Computed values

| crystal | symmetry | theory | energy above hull [meV/atom] | cohesive energy [eV/atom] | density [g/cm³] | formation energy with spin-orbit coupling [eV/atom] |
|---|---|---|---|---|---|---|
| monoclinic Cs3RbCd2Pb2 | Pm | DFT-r2SCAN | 2 | 1.60 | 4.98 | -0.293 |